Calculated properties

Compound & Space group & Theory & K0 [GPa] \\
\hline
Ti2MoN3 & R-3m & r2SCAN & 312 \\
HfPt₆Sn & P4/mmm, #123 & r2SCAN & 232 \\
SnSbTe₃ & P2₁/m, #11 & r2SCAN+rVV10 & 34 \\
In₂SeS₂ & Pbcn, #60 & PBEsol & 73 \\
ordered Ta₀.₅Nb₀.₅Re & Fm3̄m, #225 & PBEsol & 295 \\
ZrTaS₄ & P2/m, #10 & r2SCAN+D4 & 39 \\
CsTlTe & P2₁/m, #11 & r2SCAN & 14 \\
PbNiO₂ & Imma, #74 & r2SCAN & 115 \\
Te₃SO₁₂ & P1̄, #2 & r2SCAN+D4 & 54 \\
ordered Ba₀.₅Ca₀.₅Te & Fd3̄m, #227 & r2SCAN+rVV10 & 37 \\
Pd₃AlH & P4/mbm, #127 & r2SCAN & 180 \\
Cs₅RbPtTe₂ & Pnma, #62 & r2SCAN+rVV10 & 13 \\
ordered Mg₀.₄Cd₀.₂Zn₀.₄S & Pmm2, #25 & r2SCAN & 66 \\
Zr₁₉MoSb₁₂N₃Te & P312, #149 & r2SCAN & 118 \\
dilithium tungstate & P1̄, #2 & r2SCAN & 52 \\
Fe₁₁Ti(PO₄)₈ & P1, #1 & r2SCAN+U & 97 \\
Y₄GaTe₃ & Cmcm, #63 & r2SCAN & 63 \\
MgRu₄Os₂Al₂Si₇ & P1̄, #2 & r2SCAN & 201 \\
Co₂NiBe₃ & P3̄m1, #164 & r2SCAN & 196 \\
WGa₄ & Im3̄m, #229 & r2SCAN & 105 \\
Co₃Ni₂AuTe₂ & P3m1, #156 & r2SCAN & 40 \\
HfIrAs & Pnma, #62 & r2SCAN & 212 \\
Sn₉O₁₄ & P2/c, #13 & r2SCAN+rVV10 & 59 \\
BaLa₅AlSnN₂ & P4/mmm, #123 & r2SCAN & 62 \\